Computed values

According to SOGGA, Sb_S (site 2 of 4) in monoclinic Ag2ZnSiS4 (Pc) (substitution level 1/16) (remark: doubtful: it includes the strain energy of another functional's geometry) has a substitution energy of 2.40 eV. At the vdW-DF3-opt2 level, Zn substituting for Ga (7-fold site) in Y3Cu2Ga7 (C2/m) (1 in 21) (remark: doubtful: it includes the strain energy of another functional's geometry) shows a substitution energy of 0.18 eV. At the HSE06 level, Sn_Cd in CdTe (substitution level 1/16) (remark: doubtful: it includes the strain energy of another functional's geometry) shows a substitution energy of 1.49 eV. At the r2SCAN level, Cd substituting for Ag in La4Au3Ag (Pm) (1 in 4) shows a substitution energy of 0.08 eV.